Simulation summary

[r²SCAN+rVV10] HfO2 (amorphous, initially bare) after HBr adsorption to a surface coverage of 10.0 per square nanometer, 1.20 nm² surface cell (remark: a rebuilt layer, which a real surface needn't reach; from a provisional projection; one patch of a glass that a learned potential made): mean Br-Hf ICOHP (added Br bonded to 1 Hf) = -4.42 eV, mean Br-Hf bond order ICOBI (added Br bonded to 1 Hf) = 0.85